Calculated properties

Q: What does DFT (r2SCAN) give for KIn4 (I4/mmm)?
A: The colour CIELAB (L*) is 83, the colour CIELAB (a*) is -3, the colour CIELAB (b*) is 6 and the colour CIELAB (C*) is 7.

Q: What does r2SCAN+rVV10 shifted to the HSE06 gap give for Tl2HgNpBr8 (P2/m)?
A: The refractive index at 589 nm (at 37° from a) is 2.02, the refractive index at 589 nm (along b) is 2.05 and the refractive index at 589 nm (at 41° from c) is 2.18.

Task: estimate the DFT (r2SCAN) result for ZrTi2Pd9 (P4/mmm).
Answer: wavelength (dip in reflectance) 460 nm and reflectance (dip in reflectance) 59 %

Q: What does r2SCAN+rVV10 give for BaCuSbTe3 (P21/m)?
A: The gap slope with pressure is 54.6 meV/GPa, the calculated gap slope with log volume is -1.97 eV, the calculated least direct gap slope with log volume is -2.20 eV and the hydrostatic bulk modulus is 36.1 GPa.

Q: What does r2SCAN+rVV10 give for C12H11CdN9O3 (C2)?
A: The field gradient Vzz (Cd) is 1.12 ×10²¹ V/m² and the field gradient's asymmetry (Cd) is 0.48.

Q: What does DFT (r2SCAN) give for La2MgNi (P4/mmm)?
A: The formation energy is -0.15 eV/atom.

Task: estimate the DFT (r2SCAN) result for La3Pd7P4 (C2/m).
Answer: mean Bader basin volume (La) 20.0 Å³, mean Bader basin volume (Pd) 18.0 Å³ and mean Bader basin volume (P) 18.5 Å³

Q: What does DFT (r2SCAN) give for V2RhPtH (P4/mmm)?
A: The unscreened plasma energy of free electrons is 5.15 eV, the least unscreened plasma energy over polarisations is 4.81 eV, the lowest plasmon is 11.77 eV, the sunlight absorbed by an opaque piece is 37 %, the daylight through a 10 nm film is 11 % and the width of hyperbolic range is 0.00 eV.